Calculated properties

When the first activated complex in the rupture of the In-As bond of the InAs model cluster In(OH)2(H2O)-AsH2 by H2O in aqueous medium (4 further explicit waters, in pure water, hydrolysis; at this point: H transfer) is calculated with B3LYP-D4/C-PCM, the In-As distance (bond to the leaving group) is 2.599 Å and the magnitude of the imaginary frequency is 924 cm-1.
When the band of the Hf-O stretch of O bonded to Hf and three Zr (mixed with the Zr-O stretch of O bonded to Hf and three Zr; Hf-O stretch of OH bonded to Hf and two Zr; one mode per cell) at the reacting site after the step O-HfCl3* + H2O → O-HfCl2(OH)* + HCl (earlier: HfCl4 binds at O-H and loses Cl as HCl) on hydroxylated (-111) face of monoclinic-phase ZrO2 with bridge-bonded OH at an areal density of 4.5 nm⁻² (cell area 1.3 nm²) is calculated with DFT (PBEsol) (remark: such values missed their lab check in r2SCAN+rVV10; the product may have lower forms; less sure, as it couples to atoms that were held), the harmonic wavenumber is 487 cm-1.
When an ordered monolayer of the thiol C8H18S (R-SH → RS* + ½ H2, R = octyl) on clean Ta-terminated θ-TaN(0001) (molecular coverage 3.84 nm⁻², 2 per periodic cell) is calculated with BEEF-vdW on rev-vdW-DF2 geometries (remark: not checked against measurements), the work function of the uncoated surface is 5.25 eV.
When the gas-phase reaction TiCl(OMe)3 → Ti(OMe)3 + Cl is calculated with a collision-limit estimate on ωB97M(2)//PBE0-D3(BJ) (remark: not checked against measurements), the log10 of an upper bound on the high-pressure rate constant in s⁻¹ (200 °C) is -28.6, the log10 of an upper bound on the high-pressure rate constant in s⁻¹ (300 °C) is -20.5 and the log10 of an upper bound on the high-pressure rate constant in s⁻¹ (400 °C) is -14.8.
We ran transition-state theory with Eckart tunneling on PBE0-D3(BJ)//ωB97X-D3(BJ) on the metathesis reaction GeH4 + Al(CH3)2Cl → GeH3Cl + AlH(CH3)2 in the gas phase (remark: not checked against measurements) and found that its log10 of the rate constant in cm³ molecule⁻¹ s⁻¹ (100 °C, high-pressure limit) is -26.5, its log10 of the rate constant in cm³ molecule⁻¹ s⁻¹ (200 °C, high-pressure limit) is -23.7, its log10 of the rate constant in cm³ molecule⁻¹ s⁻¹ (300 °C, high-pressure limit) is -21.8 and its log10 of the rate constant in cm³ molecule⁻¹ s⁻¹ (400 °C, high-pressure limit) is -20.5.
When the reaction AsH2* → AsH* + H* (decomposition of an adsorbed fragment; the group's H moves to a surface Sb atom that is three or more bonds from its site, and its As atom bonds to a surface Ga atom that is two bonds from its site) at two bonded surface atoms (Ga-AsH2 and Sb-H) on otherwise clean GaSb(110) surface (1.58 nm² surface cell) is calculated with r²SCAN+rVV10 (remark: the surface rearranged as it relaxed), the Bader charge of the reacting Ga atom at the transition state is 0.45 e, the Bader charge of the reacting Sb atom at the transition state is -0.15 e, the Bader charge of the reacting As atom at the transition state is -0.18 e and the Bader charge of the reacting H atom at the transition state is -0.13 e.
When an O vacancy near the interface of amorphous Al2O3 on amorphous SiO2 (1.7 Å into the amorphous SiO2 from interface 1) is calculated with HSE06 hybrid DFT (remark: one site in one model; a metastable level; this method missed its lab check), the transition level above valence band of amorphous Al2O3 (+2/+1) is 3.09 eV and the transition level above valence band of amorphous Al2O3 (+1/0) is 2.33 eV.
We ran harmonic transition-state theory on rev-vdW-DF2 on the reaction Ni(Cp)* + H* → Ni* + CpH* on Al-terminated Ni2Al3(10-11) (remark: this method missed its lab check on barriers; the saddle is only one stage's, and another may be higher; DFT didn't follow the whole path) and found that its log10 of the forward rate constant in s⁻¹ (200 °C, per site at unit coverages) is -13.5, its log10 of the forward rate constant in s⁻¹ (300 °C, per site at unit coverages) is -9.4, its log10 of the forward rate constant in s⁻¹ (400 °C, per site at unit coverages) is -6.4 and its log10 of the backward rate constant in s⁻¹ (300 °C, per site at unit coverages) is 0.0.
We ran HSE06 hybrid DFT on Fe on Ga's site next to Li on Ga's site in beta-Ga2O3 [C2/m] (charge -1, spin 2, on the Ga site with 4 O at a mean 1.84 Å and the Ga site with 6 O at a mean 2.00 Å, about C1 symmetry, nucleus: O with 2 Ga at 1.86 to 1.94 Å and 1 Fe at 1.95 Å, 1.95 Å from the atom with the most spin) and found that its principal ¹⁷O hyperfine value (smallest in size) is -11.3 MHz, its principal ¹⁷O hyperfine value (middle in size) is -16.3 MHz, its principal ¹⁷O hyperfine value (largest in size) is -22.7 MHz and its core-polarization part of the isotropic ¹⁷O hyperfine coupling is 4.63 MHz.
When a mercury atom occupying a tin lattice site in tetragonal rutile tin dioxide (charge 0, spin 1, about D2h symmetry, nucleus: Sn with 6 O at 2.04 to 2.07 Å, 3.75 Å from the atom with the most spin, mean of 4 alike) is calculated with HSE06 hybrid DFT, the net spin on the atom (in its Voronoi cell) is 0.000 electrons, the net s spin on the atom (in its PAW sphere) is -0.002 electrons, the net d spin on the atom (in its PAW sphere) is 0.004 electrons and the net f spin on the atom (in its PAW sphere) is 0.001 electrons.
When the aqueous oxidation of the Si-Sb bond of SiH2(OH)-SbH2 (a cluster model of antimony-doped silicon) by HO2⁻ (reactants plus 3 explicit H2O, etchant conc. 1 M, multistep oxidative route) is calculated with DLPNO-CCSD(T)/CBS//B3LYP-D4 plus ωB97M-V/SMD solvation (remark: this method missed its lab check), the Gibbs energy barrier at 25 °C (largest rise from the reactants or any minimum reached first, even off the path) is 43.1 kJ/mol and the log10 of the Eyring rate per bond in s⁻¹ (25 °C, 1 mol/L of etchant) is 5.2.
When an H atom (of a hydroxyl; nearest O at 0.974 and 2.27 Å; its O has In at 2.14 Å (which has 6 O), In at 2.20 Å (5 O), In at 2.39 Å (6 O)) at an O vacancy holding two H (charge +2; as one H on metal and a hydroxyl; the missing O was bonded to 2 In and 1 Ga; nearest metals Ga at 1.8 Å, In at 2.0 Å, In at 2.3 Å, In at 3.2 Å and In at 3.5 Å) in amorphous 10:1:1 indium-gallium-zinc oxide is calculated with r2SCAN meta-GGA (remark: such values missed their lab check, which had only other elements; a learned potential made the glass), the quadrupole coupling C_Q of ²H is 0.271 MHz and the field-gradient asymmetry η is 0.04.